Computed values

As measured, unstrained Ag2Al (Mg type (hP2), P63/mmc) has a density of 8.12 g/cm³. With r²SCAN, we obtain for Ag$_2$Al (Cmmm, no. 65) (-1% uniaxial deformation along [010]) an a of 4.189 Å, a b lattice parameter of 12.35 Å, a c of 3.806 Å, a calculated density of 8.186 g/cm3, a mean distance to the closest neighbouring atom of 2.782 Å and a minimum first-shell coordination distance d$_{min}$ of Al of 2.767 Å.
With HSE, we obtain for ordered NaBr$_{0.5}$I$_{0.5}$ (R-3m, no. 166) an a of 4.406 Å, a c of 21.59 Å, a calculated density of 3.469 g/cm3 and a mean distance to the closest neighbouring atom of 3.080 Å.
With r²SCAN, we obtain for LaTiNO$_2$ (Pmma, no. 51) an a of 5.621 Å, a b lattice parameter of 3.854 Å, a c of 5.682 Å, a calculated density of 6.279 g/cm3 and a mean distance to the closest neighbouring atom of 2.082 Å.
Calculations on Ni$_{10}$SnSiSe$_4$ (Cmmm, no. 65) (-0.8% uniaxial deformation along [001]) with r²SCAN+rVV10 yield an a of 5.135 Å, a b lattice parameter of 17.88 Å, a c of 5.082 Å, a calculated density of 7.472 g/cm3, a mean distance to the closest neighbouring atom of 2.366 Å and a minimum first-shell coordination distance d$_{min}$ of Ni of 2.317 Å.